Simulation summary

O<sub>2</sub> adsorbed on Ru(10-15) precovered with 0.6 cymene per nm², 1.69 nm² cell, cymene: p-cymene; rev-vdW-DF2 (remark: an adsorbed state may be short-lived; it may split as it lands; the search may have missed a lower arrangement of the layer); adsorbate net charge from Bader charge analysis: -0.86 e; adsorption-induced work function change: 0.28 eV; harmonic ν<sub>max</sub> of the adsorbate: 611 cm-1
SiH(NMe2)3 adsorbed on aminated monoclinic HfO2(001), with 3.8 bridging NH2 and 3.8 bridging OH per nm², not dissociated, surface concentration 0.95E14 cm-2; r2SCAN+rVV10 (remark: the surface is metastable, as it has a lower form); Q<sub>Bader</sub>(adsorbate), net: 0.02 e; ΔE<sub>vac</sub> on adsorption: -0.46 eV